First-principles data

1. Hf₄Ir₃Rh₃ (space group Cmmm), superlattice with 1/1 periodicity: DFT (r2SCAN) mean nearest-neighbour (NN) distance of iridium for a coordination number of 14 2.982 Å